| Crystal | Space group | System | Functional | Remark | Result |
|---|---|---|---|---|---|
| amorphous InGaZnO4 | - | O atom (bonded to 2 In, 1 Ga and 1 Zn at 1.86 to 2.29 Å), defect-free, quenched sample 1 | DFT-r2SCAN | such values missed their lab check; a learned potential made the glass | ¹⁷O QCC (C_Q) -2.14 MHz; electric-field-gradient (EFG) asymmetry η 0.65 |
| amorphous TiO2 with 4.1×10¹⁴ OH/cm² | - | reaction O-H* + Hf(OiPr)4 → O-Hf(OiPr)3* + iPrOH (Hf(OiPr)4 = tetraisopropoxohafnium), supercell area 1.46 nm², p_gas = 10 Pa | transition-state theory on optB88-vdW//r²SCAN+rVV10 | r2SCAN+rVV10 missed its lab check on sticking probabilities; no saddle was found; one patch of a glass that a learned potential made; the path is probably at a poor site | log10 γ (γ = reaction probability per collision) at 250 °C 0.0 |
| a-SiO2 surface, OH coverage 4.1 nm⁻² | - | reaction O-H* + (O)2Hf(C5H5)(NMe2)* → (O)3Hf(C5H5)* + HNMe2 (later ligand exchange; following O-H* + HfCp(NMe2)3 → O-Hf(C5H5)(NMe2)2* + HNMe2 and then O-H* + O-Hf(C5H5)(NMe2)2* → (O)2Hf(C5H5)(NMe2)* + HNMe2; the grafted Hf is bonded to two O of the surface), cell cross-section 1.45 nm² parallel to the surface | transition-state theory on ωB97M-V//r²SCAN+rVV10 | r2SCAN+rVV10 missed its lab check on barriers; a lower path may exist; may be largely strain; one patch of a glass that a learned potential made | log10[k(100 °C)/s⁻¹] -19.2; log10[k(200 °C)/s⁻¹] -12.8; log10[k(300 °C)/s⁻¹] -8.5; log10[k(400 °C)/s⁻¹] -5.6 |
| Si(100)-(2×1) with the dangling bond of every dimer atom saturated by one H | - | N atom (in C10H24MoN3; bonded to C and Mo; one of 2 alike) of the adsorbed product of the step Si-H* + Mo(NtBu)2(NMe2)2 → Si-Mo(NtBu)2(NMe2)* + HNMe2, adsorbate coverage of 0.85 per nm² | PBEsol ΔSCF on r²SCAN+rVV10 geometries | not checked against measurements; the product may have lower forms | core-level N 1s binding-energy shift (relative to N bonded to C and Mo in gaseous Mo(NtBu)2(NMe2)2) -0.24 eV |
| (21-30)-plane 180° domain wall of wz-LiI | - | IDB* with kinks 2.5 u.c. apart, migration step = shift of the existing kinks, -3% biaxial strain ⊥ c | r²SCAN+rVV10 | - | mean bond length dav of Li away from the domain wall 2.723 Å; Li mean bond length (domain wall) 2.720 Å; avg. Li bond length, DW migration TS 2.712 Å |
| zinc-blende boron nitride | - | O_N-V_B complex, lowest-energy configuration for each charge state | DD-r²SCAN | not checked against measurements | lowest principal value of the defect elastic dipole, q = -2, Fermi energy at the valence-band maximum (expansion positive) 4.0 eV; elastic dipole P_mid (intermediate eigenvalue, positive for outward expansion of the crystal), charge -2, EF = VBM 5.8 eV; largest principal value of the elastic dipole tensor in charge state -2 with the Fermi level at the VBM (positive for lattice expansion) 5.8 eV |
| third intermediate in the aqueous cleavage of the Y-O bond of Y(OH)F(H2O)-OY(OH)2(H2O) (a cluster model of Y2O3) by H3PO4 | - | 3 further explicit waters, etchant at 1 mol/L, a path on which the metal first binds the new group; at this point: with the bond whole and a new group other than water on the metal | ωB97M-V/SMD//B3LYP-D4 | - | Wiberg bond order (WBO) of the yttrium–oxygen bond to the leaving group 0.20; intrinsic atomic orbital (IAO) charge on the Y center 1.43 e; IAO charge q(O) of the leaving atom -0.68 e |
| orthorhombic ZnPtSc | Cmcm, #63 | r²SCAN geometry, a < c < b setting | r²SCAN + Boltzmann transport with a constant relaxation time | this method missed its lab check on Hall coefficients for a constant mean free path; a component's sign depends on the scattering that is assumed | low-field Hall coefficient R0 for H ∥ a at T = 295 K 0.126 ×10⁻¹⁰ m³/C; low-field ordinary Hall constant at 295 K for a field applied along the b direction (positive if hole-like) 0.691 ×10⁻¹⁰ m³/C; weak-field ordinary Hall constant at 295 K for a c-axis field (positive if hole-like) -0.583 ×10⁻¹⁰ m³/C; orientation-averaged normal Hall coefficient at 295 K (low field, negative for n-type conduction) 0.078 ×10⁻¹⁰ m³/C |
| (0001) face of beta-Si3N4 bearing 6.0 OH and 6.0 NH species per square nanometre | - | adsorbed product of the step O-H* + SiMe3(NMe2) → O-SiMe3* + HNMe2, adsorbate coverage of 0.67 per nm² | r²SCAN on r²SCAN+rVV10 geometries | the surface is metastable, as it has a lower form; the product may have lower forms | adsorbate-induced vacuum level shift relative to the adsorbate-free surface -0.45 eV |
| HfCl4 on fluorinated bixbyite Y2O3(111) (3.1 bridging F/nm²) | - | non-dissociative adsorption, θ = 0.52 nm⁻² | r²SCAN+rVV10 | partly dissociated, with a bond stretched by over 18% | net atoms-in-molecules (Bader) charge on the adsorbate -0.33 e; vacuum level shift ΔE_vac due to adsorption 1.09 eV |
| single Zn atom on unsupported 1H-phase WS2 monolayer with a W vacancy and three of the S atoms bonded to it also missing, cut from the upper face | - | as-landed position, atom supplied from below | r²SCAN+rVV10 | this method missed its lab check | height relative to the layer mid-plane (negative below) -1.24 Å |
| clean W(110) surface | - | reaction Hf(MeCp)2Me(OMe) → C14H19HfO* + H* (by C-H scission; Hf(MeCp)2Me(OMe) = methoxo(methyl)bis(methylcyclopentadienyl)hafnium) at a full inhibitor layer of butanal (bound by butanal → C4H7O* + ½ H2; 4.0 per nm²), less one molecule per cell,, supercell area 1.48 nm², p_gas = 10 Pa | transition-state theory on optB88-vdW//r²SCAN+rVV10 | not checked against measurements; assumes that the H is carried off; with estimated vibrations | log10 of the net rate per site in s⁻¹ at 150 °C, ignoring competing reactions -3.0; log10 of the net rate per site in s⁻¹ at 250 °C, ignoring competing reactions -3.1; log10 of the net rate per site in s⁻¹ at 350 °C, ignoring competing reactions -3.3 |
| corundum (aluminum(III) oxide) | - | Ni_Al defect, orientation-averaged, defect charge -1, spin moment 2 μB, neglecting scattering by free electrons and holes | PBEsol (partly with r²SCAN force constants) + T-matrix and Boltzmann transport | the same calculation in r2SCAN missed its lab check on dopants that give free carriers; the defect's scattering is probably a little low; leaves out scattering by the defect's spin or reorientation | lattice thermal conductivity (LTC) with 1 × 10^17 defects/cm^3 at T = 300 K 36.5 W/mK; lattice thermal conductivity κL (300 K, 1e18 defects/cm³) 36.4 W/mK; κ_lat(300 K) at a defect concentration of 1×10¹⁹ cm⁻³ 35.7 W/mK; κL at 300 K with 1 × 10²⁰ defects/cm³ 31.2 W/mK; lattice thermal conductivity κL (300 K, 1e21 defects/cm³) 19.6 W/mK |
| gas-phase dissociative electron attachment e⁻ + Mg(OH)(OiPr) → Mg(OiPr) + OH⁻ | - | - | PBE0-D3(BJ)//ωB97X-D3(BJ) | not checked against measurements | thermochemical threshold Eth(0 K) 2.78 eV |
| Cl⁻ + Si(OH)2 dissociation channel of isolated SiCl(OH)2⁻ | - | - | ωB97M-V//ωB97X-D3(BJ) | not checked against measurements | dissociation energy D_0 1.15 eV |
| amorphous oxide with a metal composition of In:Ga:Zn = 10:1:1 | - | In atom (bonded to 5 O and 1 H; to 5 O without the defect; 2.17 Å from the defect) at an O vacancy holding one H (charge +1; as H on metal; the missing O was bonded to 4 In; nearest metals In at 2.2 Å, In at 2.2 Å, In at 2.3 Å, In at 2.3 Å and In at 3.4 Å) | DFT-r2SCAN | not checked against measurements; a learned potential made the glass; without the cell's charged background, about 0.2 eV higher per unit of positive charge; with the core hole its sign may differ | In 1s binding energy shift in the initial-state approximation, relative to the In mean in the pristine film 0.40 eV; In 1s binding energy shift without final-state effects, relative to the same atom in the absence of the defect 0.31 eV |
| breakup of surface-bound CH3OH into adsorbed CH3 and OH fragments on the (111) face of rhodium already carrying 6.0 CO per square nanometer | - | 1.01 nm² of surface per periodic cell | optB88-vdW//rev-vdW-DF2 | not checked against measurements | reaction energy with each species adsorbed separately 0.22 eV |
| Mo(110) surface with a 1/2 ML (2×1) oxygen overlayer in threefold sites | - | O atom (in CH3O; bonded to C, and to 3 Mo of the surface) of reacted SiMe3(OMe) (split into C3H9Si (on O) and CH3O (on Mo)), adsorbate coverage of 0.89 per nm² | RPBE ΔSCF on r²SCAN+rVV10 geometries | not checked against measurements; other products may be lower | core-level O 1s binding-energy shift (relative to O bonded to C and Si in gaseous SiMe3(OMe), after adding the adsorbate-free surface's work function) -0.49 eV |
| monoclinic HfO2(-111) hydroxylated to 2.3 bridged and 2.3 terminal OH groups/nm² | - | surface O atom (bonded to W of the adsorbate; accepting an H bond from O; 1.0 Å above the adsorbate-free surface's top heavy atom) beside the adsorbed product of the step O-H* + WF6 → O-WF5* + HF, adsorbate coverage of 0.76 per nm² | HSE06 ΔSCF on r²SCAN+rVV10 geometries | its lab check passed, but had no case like this; the product may have lower forms | O 1s binding energy (referenced to the vacuum level of the adsorbate-free surface, calibrated to one measured line) 536.46 eV; O 1s CLS relative to the substrate component 1.27 eV |
| TaCp(CO) adsorbed on N-terminated ε-TaN(10-11) | - | - | RPBE//rev-vdW-DF2 | the same calculation in rev-vdW-DF2 missed its lab check | formation energy ΔEf with respect to solid tantalum and gaseous CH4, H2O and H2 5.77 eV |
| conversion of the ring species cyclo[C(CH2)CCCCHCH]* to cyclo[C(CH)CCCCHCH]* with release of H* onto Ru(10-15) | - | - | optB88-vdW//rev-vdW-DF2 | the same calculation in rev-vdW-DF2 missed its lab check | Ea from the adsorbed reactant 0.79 eV |
| amorphous oxide with a metal composition of In:Ga:Zn = 1:2:1 | - | In atom (with a share of the trapped electrons; neighbours O at 2.14, 2.15, 2.21 and 2.41 Å; nearest metal Ga at 2.67 Å; 1.85 Å from the defect) at an O vacancy holding one H (charge -1; as H on metal; the missing O was bonded to 2 In and 1 Ga; nearest metals Ga at 1.6 Å, In at 1.9 Å, In at 2.3 Å, In at 3.2 Å and Zn at 3.3 Å) | DFT-r2SCAN | such values missed their lab check, which had only other elements; a learned potential made the glass; metals trap two of the electrons, and in HSE06 such forms are almost never as stable as charge +1 | C_Q (e²qQ/h) of ¹¹⁵In -290 MHz; electric-field-gradient (EFG) asymmetry η 0.25 |
| substitutional S at a site 4.6 Å below the Nb(110) surface | - | - | rev-vdW-DF2 | - | z(S) − z(top atoms of clean surface) -4.89 Å; deviation of the sulfur atom from the regular lattice position 0.38 Å; d_min(S–Nb) 2.54 Å; Bader charge on S -1.17 e; maximum displacement of the host atoms 0.23 Å |
| alpha-AlF3 (01-12), 6-fold coordinated site | - | ligand transfer F* + Zn(CH3)2 → CH3* + ZnF(CH3), which hands CH3 to a top Al atom (originally bonded to 6 F), simulation cell with a 1.92 nm² cross-section parallel to the surface | HSE06-D3(BJ)//r²SCAN+rVV10 | not checked against measurements | reactant adsorption energy before reaction (negative means binding) -1.07 eV; energy of reaction between the separated reactants and the separated products 0.93 eV; reaction energy from the separated reactants to the adsorbed products, before desorption 0.52 eV; product desorption energy 0.41 eV |
| HfSiO4 in the amorphous state | - | reaction Hf-O + HCl → Hf-Cl + H-O of one molecule with one Hf-O bond, attack at the Hf of one HfO6 unit, on a typical 2.24 Å bond whose leaving O is linked to 1 Si and 2 Hf at 104° and 127° to it | r²SCAN+rVV10 | a learned potential made the glass; other bonds change too; the molecule splits at another bond first; the attacked bond doesn't fully break | zero-point energy correction to the reaction energy (relative to the free gas and the empty glass) 0.16 eV |
| gaseous Rh(EtCp)(CO) | - | name: carbonyl(ethylcyclopentadienyl)rhodium | B2GP-PLYP-D3(BJ)//ωB97X-D3(BJ) | not checked against measurements; a ground state's spin is unsure | IP_vert 6.85 eV; adiabatic ionization energy 6.71 eV; EA_v 1.26 eV; EA_ad 1.55 eV |
| the reaction Ir(CH2CHCH2)(CH2CHCH)* → Ir(CH2CHCH2)* + CH2CHCH* on Ir(211) | - | - | r²SCAN+rVV10//rev-vdW-DF2 | this method puts whole depositions too far uphill | reaction energy with each species adsorbed separately -0.39 eV |
| the Si-terminated fluorite CoSi2(111) / 8.2 O atoms per nm² / Si-terminated fluorite CoSi2(111) junction | - | listed from the bottom up, close-packed rows parallel, the two leads aligned | LAK + Landauer transport | the same calculation in r2SCAN missed its lab check on sharp joins of pure metals; an idealized interface; a lower structure may exist | specific resistance 5.08 fΩ m²; mean reflection coefficient for electrons 80.7 %; Landauer–Büttiker conductance per unit area 0.1588 ×10¹⁵ S/m² |
| P42/nmc tetragonal ZrO2, Mg on 3.12% of cation sites, compensating O vacancies on 1.56% of O sites | - | unstressed, disorder represented by a single Zr31MgO63 quasirandom cell | DFT-HSE06 | not checked against measurements | average high-frequency dielectric constant ε∞ 4.67 |
| amorphous oxide with a metal composition of In:Ga:Zn = 3:1:1 | - | Ga atom (with a share of the trapped electrons; neighbours O at 1.86, 1.89 and 1.94 Å; nearest metal In at 2.71 Å; 1.7 Å from the defect) at an O vacancy (charge 0; the missing O was bonded to 3 In and 1 Ga; nearest metals In at 1.7 Å, Ga at 1.7 Å, In at 2.6 Å, In at 2.8 Å and In at 3.5 Å) | DFT-r2SCAN | such values missed their lab check; a learned potential made the glass | gallium-71 quadrupolar coupling C_Q 15.1 MHz; electric-field-gradient (EFG) asymmetry η 0.59 |
| clean w-ZnO(10-10) | - | reaction Zn(HCOO)* + HCOOH(g) → Zn(HCOO)2* + H* (on O) at a top Zn atom (originally bonded to 3 O), simulation cell with a 1.34 nm² cross-section parallel to the surface | r²SCAN+rVV10 | not checked against measurements; a state may be metastable | reaction energy for uptake of the ligand -1.73 eV |
| reaction [Ce(C6H5O2)(H2O)7]²⁺ ⇌ [Ce(C6H4O2)(H2O)7]⁺ + H⁺ in aqueous solution | - | ligand, in any protonation state: catecholate | ωB97M-V/SMD//B3LYP-D4 with no outer waters and a literature proton hydration energy | this method missed its lab check; the method's mean absolute error on like measurements is 4.1 log units | pK_a at 25 °C 6.3; standard Gibbs free energy of reaction at 25 °C 35.8 kJ mol⁻¹ |